DFT results

Calculations on cleavage fracture on (210) planes in iridium (Ir) (No. 225) (stepped cut, 4.71 Å × 7.19 Å cell with a cell angle of 77°) with RPBE on rescaled r²SCAN geometries (remark: not checked against measurements) yield a relaxed work of separation (both faces together, for the lowest structure found in r2SCAN) of 5.46 J/m².